Simulation summary

formula	space group	system	functional	remark	result
Ru2Si	Pnma	P at infinite dilution	DFT-r2SCAN	it replaces Si; with a chemical potential of -1.32 eV for the replaced atom	ΔH_sol (elemental solute reference) -1.34 eV
Cu3Sn	P63/mmc	La at infinite dilution	DFT-r2SCAN	it replaces Sn; with a chemical potential of 0.0 eV for the replaced atom	ΔH_sol (elemental solute reference) 0.01 eV
α-Ta5Si3	I4/mcm	dilute As solute	DFT-r2SCAN	it replaces Si; with a chemical potential of -1.54 eV for the replaced atom	ΔH_sol (elemental solute reference) -0.82 eV
L12 Fe3Ge	-	As at infinite dilution	DFT-r2SCAN	it replaces Ge; with a chemical potential of -0.2 eV for the replaced atom	ΔH_sol (elemental solute reference) -0.09 eV
In	I4/mmm	La at infinite dilution	DFT-r2SCAN	it replaces In	ΔH_sol (elemental solute reference) -1.92 eV; solution energy at the solubility limit 0.56 eV; volume difference relative to the pure host 6.4 Å³ per solute atom
Pt2Si	I4/mmm	S at infinite dilution	DFT-r2SCAN	it replaces Si; with a chemical potential of -1.88 eV for the replaced atom	ΔH_sol (elemental solute reference) 1.67 eV
Cu9In4	P-43m	dilute Sr solute	DFT-r2SCAN	it replaces In; with a chemical potential of -0.12 eV for the replaced atom	ΔH_sol (elemental solute reference) 0.75 eV
ZrMn6Ge6	P6/mmm	P at infinite dilution	DFT-r2SCAN	it replaces Ge; with a chemical potential of 0.0 eV for the replaced atom	ΔH_sol (elemental solute reference) -0.63 eV
rock-salt VN	-	Zn at infinite dilution	DFT-r2SCAN	it replaces V; with a chemical potential of -1.42 eV for the replaced atom	ΔH_sol (elemental solute reference) 1.36 eV
Sc4GeS2	Cmcm	dilute Mn solute	DFT-r2SCAN	it replaces Ge; with a chemical potential of -2.45 eV for the replaced atom	ΔH_sol (elemental solute reference) 0.27 eV
HoMn4Al8	I4/mmm	Cu at infinite dilution	DFT-r2SCAN	it replaces Mn; with a chemical potential of -0.6 eV for the replaced atom	ΔH_sol (elemental solute reference) -0.43 eV
Hf5C4N	Immm	Cu at infinite dilution	DFT-r2SCAN	it replaces C; with a chemical potential of -1.92 eV for the replaced atom	ΔH_sol (elemental solute reference) 2.07 eV